Calculated properties

Crystal, System, Functional, Remark, Harmonic wavenumber of the guest with the glass held still (highest mode) [cm-1], Harmonic wavenumber of the guest with the glass held still (2nd highest mode) [cm-1], Harmonic wavenumber of the guest with the glass held still (3rd highest mode) [cm-1]
"SiO₂ (amorphous, densified)", "one Ne atom, at one cell's lowest site, centred 2.8 Å from the nearest atom of the undisturbed glass, closest contact Ne to O 2.83 Å, at rest", r2SCAN+rVV10, the glass is a bond-switching model, 110, 80, 50